Computed values

According to r2SCAN+rVV10, KTlPaCl$_{6}$ in P$\bar{3}$1c has a ΔE to next VB (same spin) of 0.00 eV and an absolute energy difference between the majority- and minority-spin VBMs of 2.33 eV.
According to r2SCAN+U, Be3Mn4Si3O12S in P-43n has a ΔE to next VB (same spin) of 0.00 eV.